We ran r2SCAN on an O atom (bonded to 2 Ga and 1 Zn at 1.82 to 2.01 Å) in amorphous GaZnO_x (Ga/Zn = 5/1) (defect-free, quenched sample 5) (remark: such values missed their lab check; a learned potential made the glass) and found that its ¹⁷O C_Q is 5.35 MHz and its η (EFG) is 0.47.
We ran LAK on r²SCAN geometries on an O atom (bonded to 1 In, 1 Ga and 2 Zn; 3.70 Å from the defect) at an O vacancy with two H 3.6 and 3.9 Å away (charge +2; as one H on metal and a hydroxyl; the missing O was bonded to 1 In and 3 Zn; the metals nearest to the vacant site are Zn at 1.7 Å, Zn at 2.2 Å, Zn at 2.2 Å, In at 2.5 Å and Zn at 3.0 Å) in amorphous In-Ga-Zn oxide (In:Ga:Zn = 2:1:3) (remark: such values missed their lab check; a learned potential made the glass) and found that its ¹⁷O C_Q is -3.05 MHz.
We ran HSE06 on r²SCAN geometries on an O atom (bonded to 3 Ga at 1.83 to 2.00 Å) in amorphous InGaO_x (In/Ga = 1/2) (defect-free, quenched sample 3) (remark: such values missed their lab check; a learned potential made the glass) and found that its ¹⁷O C_Q is 5.74 MHz.
We ran LAK on r²SCAN geometries on an O atom (bonded to 3 In and 1 Ga; to 3 In without the defect; 2.63 Å from the defect) at interstitial H (charge -1; as H on metal; nearest metals In at 1.8 Å, In at 2.0 Å, Ga at 2.7 Å, In at 3.5 Å and In at 3.6 Å) in amorphous In-Ga oxide (In:Ga = 2:1) (remark: such values missed their lab check; a learned potential made the glass; usually not the lowest form at this charge; includes a lasting rearrangement of the glass) and found that its ¹⁷O C_Q is 2.53 MHz.